formula	symmetry	case	observed	theory	remark	result
La2Ru	I4/mmm	-	-	r2SCAN+rVV10	-	modulus of rigidity 9 GPa; E-modulus 25 GPa
Ba2SrAs4	Fdd2	(010) facet	-	r2SCAN+rVV10	-	E_surf 0.6 J m-2
CaTa2Ru3	P4/mmm	-	-	r2SCAN meta-GGA	-	enthalpy of formation -0.3 eV per atom
Be4PTe2I	I-42m	-	-	r2SCAN+rVV10	-	magnetic moment per atom 0.0 μB/atom
HoPdSb	P63mc	-	-	r2SCAN meta-GGA	-	enthalpy of formation -1.2 eV per atom
MgGeSb2	I-42d	(100) surface	-	r2SCAN+rVV10	may be polar	E_surf 0.8 J m-2
CsNi3Ge2Si2	R-3m	-	-	r2SCAN+rVV10	-	enthalpy of formation -0.3 eV per atom
AgTaO3	R-3	(0001) facet, slab: large	-	the study of adsorption in HSE06 (starting from r2SCAN's structures)	-	energy of adsorption of CO from the Heyd–Scuseria–Ernzerhof (HSE06) functional -0.62 eV
Li2SnI4	R-3m	-	-	r2SCAN+rVV10	-	mean atomic volume 36 A^3/atom
LaYAl2O6	Pmn21	-	-	HSE06 hybrid DFT	-	calculated E_g 6.4 eV
LiGeB6	Cmce	-	-	DD-RSH-CAM with spin-orbit coupling	-	calculated DD-RSH-CAM minimum direct gap minus fundamental gap 0.49 eV
Tb2Co7B3	P6/mmm	-	saturation moment per atom 1 μB	r2SCAN meta-GGA	4f moments left out	magnetic moment per atom 0.5 μB/atom
Ba2ScGeO3	P4/nmm	(001) surface	-	r2SCAN+rVV10	-	E_vac − E_F 1.5 eV
Ti25WO53	C2	-	-	r2SCAN+U	-	B_0 195 GPa
YZr2O5Cl	P21/c	(100) facet	-	r2SCAN meta-GGA	-	E_surf 0.1 J m-2
Sc17HfZr7Al15C32	Cm	-	-	r2SCAN meta-GGA	-	B_0 171 GPa
Cs2Rb6K4Na2Si4Te3F24	R-3m	-	-	HSE06 hybrid DFT	-	calculated E_g 2.9 eV
Zr4Sb2O	I4/mmm	-	-	r2SCAN meta-GGA	-	crystal density 7.33 g/cm3; energy relative to the most stable decomposition products 211 meV/atom; cohesive energy (E_coh) 5.59 eV per atom; Fermi-level density of states 0.70 per eV per atom
Pt3SnBi2	P63/mmc	compare: mixture	-	RPBE against the same mixture relaxed again	-	ΔE_RPBE vs. competing-phase mixture 22 meV/atom
Cs2PtTe2S	P-1	-	-	r2SCAN+rVV10	-	enthalpy of formation -0.9 eV per atom
CuTl2Pb2	P4bm	(100) facet	-	r2SCAN meta-GGA	-	E_vac − E_F 3.7 eV
Cu8As15TeO48	C2	-	-	r2SCAN meta-GGA	-	mean atomic volume 10 A^3/atom
TiGeO3	R-3	-	-	r2SCAN+U	-	enthalpy of formation -2.5 eV per atom
ZnSnF6	Fm-3m	-	-	r2SCAN+rVV10	-	magnetic moment per atom 0.0 μB/atom